Simulation summary

Task: estimate the PBEsol+DMFT at 600 K, paramagnetic result for Li5NiN2 (space group P6/mmm) (double counting: following, kelvin: 600).
Answer: band gap of the paramagnetic state from DMFT 1.0 eV, largest PM-state long-lived site magnetic moment along one axis calculated with DMFT 0.9 μ_B and largest instantaneous local magnetic moment along one axis from DMFT 1.11 μ_B

Task: estimate the DFT-r2SCAN result for Ba2NiO6Sn (space group Fm-3m).
Answer: net magnetization 0.00 μB per atom

Q: What does DFT-HSE06 give for strontiofluorite (F2Sr)?
A: The theoretical electronic band gap is 9.10 eV.

Q: What does r2SCAN+U give for Co2CrO6Ta (space group R3)?
A: The crystal density is 6.98 g/cm3 and the decomposition energy ΔE_d (compound minus competing phases) is 34 meV/atom.

Q: What does r2SCAN+U give for BaCoFe6O11 (space group R-3m)?
A: The E_f is -1.81 eV per atom.

Task: estimate the r2SCAN+rVV10 result for CsGaSe2-mC16.
Answer: crystal density 4.50 g/cm3 and cohesive energy (E_coh) 3.46 eV per atom

Task: estimate the DFT-r2SCAN result for Os2TiSn (space group Fm-3m).
Answer: crystal density 14.61 g/cm3, decomposition energy ΔE_d (compound minus competing phases) 92 meV/atom and cohesive energy (E_coh) 6.36 eV per atom

Q: What does DFT-HSE06 give for NaAgWO4 (space group P4122)?
A: The cell volume per atom is 14.4 Å3/atom.

Q: What does r2SCAN+rVV10 give for RbMnFeS3 (space group C2/m)?
A: The E_f is -1.03 eV per atom.

Task: estimate the DFT-r2SCAN result for CaN4U2 (space group R-3m).
Answer: crystal density 9.61 g/cm3, cohesive energy (E_coh) 6.17 eV per atom and total DOS at the Fermi energy 0.338 per eV per atom

Task: estimate the DFT-r2SCAN result for CuF3Fr (space group C2/c).
Answer: E_f -2.30 eV per atom

Task: estimate the DFT-r2SCAN result for NbO5V (space group P4/nmm).
Answer: theoretical electronic band gap 2.10 eV

Q: What does DFT-HSE06 give for B2CaF8 (space group P2_1)?
A: The theoretical minimum direct band gap is 10.80 eV.

Q: What does DFT-r2SCAN give for Ga2Lu2Mg (space group P4/mbm)?
A: The K_0 is 72 GPa.

In experiments on K2O3Sn (Pnma), the density is 3.83 g/cm³ (X-ray density, X-ray diffraction).
Task: estimate the DFT-r2SCAN result for K2O3Sn (space group Cmcm).
Answer: crystal density 3.86 g/cm3, decomposition energy ΔE_d (compound minus competing phases) 7 meV/atom and cohesive energy (E_coh) 4.02 eV per atom

Task: estimate the DFT-r2SCAN result for Cu2InS4V (space group P2).
Answer: net magnetization 0.00 μB per atom